Computed values

tetragonal TaPb<sub>2</sub>SiGe<sub>4</sub> (P-42m)
functional: r2SCAN
remark: doubtful: the cell and its end members may not have kept one structure
energy of mixing ΔE<sub>mix</sub> (reference states: Pb<sub>3</sub>SiGe<sub>4</sub> and Ta<sub>3</sub>SiGe<sub>4</sub>, both in space group P-43m): 18.52 meV/atom